| Formula | Symmetry | Functional | Remark | Result |
|---|---|---|---|---|
| Ta$_{5}$VSe$_{4}$ | Cmmm | HISS | - | calculated E$_{g}$ 0.0 eV |
| LaTaTe4 | Cmc21 | SG4 | doubtful: it relaxed to a cell whose proportions differ from the given one's by over 8% | atomic volume 30 A^3/atom |
| ZrPdIn$_{2}$ | P4/mmm | PBEsol+SOC | - | atomic volume 19 A^3/atom |
| NaNb$_{3}$O$_{8}$ | C2/c | r²SCAN | - | average bond length from Na to its 6 closest atoms 2.375 Å |